formula  symmetry  system  method  remark  result
gaseous IrCl⁻  -  quartet, anion of: iridium monochloride  ωB97X-D3(BJ)  a ground state's spin is unsure  zero point energy (ZPE) 0.016 eV; vibrational frequency (harmonic) 260 cm⁻¹
bare Si(100), with buckled dimers (p(2×2))  -  F atom (in F3S; bonded to S; F-S 1.75 Å; one of 2 alike) of reacted SF6 (split into F3S (on Si) and 3 × F (on Si)), coverage 0.85 per nm²  PBEsol ΔSCF on r2SCAN+rVV10 geometries  not checked against measurements; other products may be lower  F 1s core-level shift (CLS) from the line of F bound to S in gas-phase SF₆ -5.54 eV
RuAl  Pm3̄m, no. 221  step along [010] on the Al-ended (100) surface, unreconstructed, one layer high, from the vicinal (401) surface with terraces 11.9 Å wide, second lowest-energy edge termination in PBEsol at midway chemical potentials, whose least coordinated atom is Al with 8 neighbours, with 0.5 fewer Al atoms per period than the crystal and its terraces would have  r2SCAN+rVV10 on rescaled PBEsol geometries  such dipoles came out smaller than the few measured ones  dipole moment per step-edge period μ_step (positive for a work function decrease) -0.639 D
wurtzite GaN  P63mc  Zr on Ga's site, charge +1  HSE06  from a small supercell, whose images affect the defect strongly  on-site IFC of Zr (softest axis) 24.4 eV/Å²; on-site IFC of Zr (intermediate axis) 29.2 eV/Å²; maximum principal value of the onsite force-constant tensor Φ_ii of the zirconium atom 29.2 eV/Å²